Calculated properties

With DFT (r2SCAN), we obtain for Al4 Ni3 Pt1 (Pmmm) a DOS near E$_F$ (about ±0.2 eV) of 0.343 states/eV per atom.

With DFT-PBEsol, we obtain for Ni1 Si1 Ti1 (P4/nmm) (constrained to the ZrNiSi lattice) a DOS near E$_F$ (about ±0.2 eV) of 0.625 states/eV per atom, a direction-averaged Drude plasma frequency of 2.330 eV, an intraband plasma energy for polarisation parallel to the basal plane of 2.541 eV, an intraband plasma energy for polarisation parallel to the c axis of 1.838 eV, a product of resistivity and electron mean free path, averaged over directions of 18.72 10⁻¹⁶ Ω m² and a resistivity–mean free path product in the basal plane of 15.33 10⁻¹⁶ Ω m².

Calculations on Al1 Au1 S2 (I4/mcm) with AM05 yield a DOS near E$_F$ (about ±0.2 eV) of 0.165 states/eV per atom.

Calculations on Hf1 N2 Nb1 Zr1 (R3m) with DFT (r2SCAN) yield a DOS near E$_F$ (about ±0.2 eV) of 0.350 states/eV per atom, a direction-averaged Drude plasma frequency of 4.940 eV, an intraband plasma energy for polarisation parallel to the basal plane of 4.047 eV, an intraband plasma energy for polarisation parallel to the c axis of 6.362 eV, a product of resistivity and electron mean free path, averaged over directions of 12.91 10⁻¹⁶ Ω m² and a resistivity–mean free path product in the basal plane of 18.32 10⁻¹⁶ Ω m².

With TM, we obtain for CaAu2Ga3 (P6/mmm) a DOS near E$_F$ (about ±0.2 eV) of 0.283 states/eV per atom.

With DFT (LDA), we obtain for Ca1 Pd1 Zn6 (P4/mmm) a DOS near E$_F$ (about ±0.2 eV) of 0.442 states/eV per atom.

Calculations on MnPb2 (I4/mcm) (+4.5% shear strain between [110] and [001]) with optB86b-vdW yield a DOS near E$_F$ (about ±0.2 eV) of 0.707 states/eV per atom and a highest spin magnetic moment among all atomic sites of 3.578 μ_B.

Calculations on Al1 Co4 Nb1 (F-43m) (uniaxial strain ε = +1.5% along [001]) with DFT (r2SCAN) yield a DOS near E$_F$ (about ±0.2 eV) of 1.176 states/eV per atom, an energy relative to the unstrained structure of 1.812 meV atom⁻¹ and a σ (uniaxial, tension positive) of 3.196 GPa.

Calculations on L10 VIr (sheared by +5.4% between the [110] and [001] axes) with optB88-vdW yield a DOS near E$_F$ (about ±0.2 eV) of 1.141 states/eV per atom, an average band velocity magnitude at E$_F$ of 4.303 10⁵ m/s, an energy relative to the unstrained structure of 18.43 meV atom⁻¹ and a shear stress of 7.871 GPa.

Calculations on rhombohedral Bi (R-3m) with BEEF-vdW yield a DOS near E$_F$ (about ±0.2 eV) of 0.108 states/eV per atom.

With WC, we obtain for Rh7 Ti1 (Fm-3m) (under biaxial strain of +2% in the (001) plane) a DOS near E$_F$ (about ±0.2 eV) of 0.933 states/eV per atom.

With hybrid DFT (HSE06), we obtain for Hf2 Mg2 Zr1 (I4/mmm) a DOS near E$_F$ (about ±0.2 eV) of 0.625 states/eV per atom.

With r2SCAN+SOC, we obtain for Ba1 Cu1 Ir2 (R3m) (under biaxial strain of -1.2% in the (0001) plane) a DOS near E$_F$ (about ±0.2 eV) of 0.981 states/eV per atom, an average band velocity magnitude at E$_F$ of 2.582 10⁵ m/s, an energy relative to the unstrained structure of 7.639 meV atom⁻¹ and an average in-plane stress (σ$_{xx}$ + σ$_{yy}$)/2 (tensile > 0) of -4.567 GPa.

Calculations on L12 Ni$_3$Ge (uniaxial strain ε = -0.8% along [111]) with hybrid DFT (HSE06) yield a DOS near E$_F$ (about ±0.2 eV) of 0.352 states/eV per atom, an average band velocity magnitude at E$_F$ of 1.882 10⁵ m/s, an energy relative to the unstrained structure of 0.644 meV atom⁻¹ and a σ (uniaxial, tension positive) of -2.384 GPa.

With r2SCAN-L, we obtain for rock-salt InSe (uniaxial strain ε = +2% along [001]) a DOS near E$_F$ (about ±0.2 eV) of 0.479 states/eV per atom, an average band velocity magnitude at E$_F$ of 8.255 10⁵ m/s, an energy relative to the unstrained structure of 0.689 meV atom⁻¹ and a σ (uniaxial, tension positive) of 0.320 GPa.

With DFT (r2SCAN), we obtain for Hf1 V4 (C2/m) (remark: doubtful: it relaxed to a cell whose proportions differ from the given one's by over 8%) a DOS near E$_F$ (about ±0.2 eV) of 1.189 states/eV per atom, a Voigt–Reuss–Hill shear modulus of 35.42 GPa, a Hill-averaged Young's modulus of 98.68 GPa, a Poisson's ratio (Hill) of 0.393, a polycrystalline P-wave velocity of 4.883 km s⁻¹ and a polycrystalline shear wave velocity of 2.049 km s⁻¹.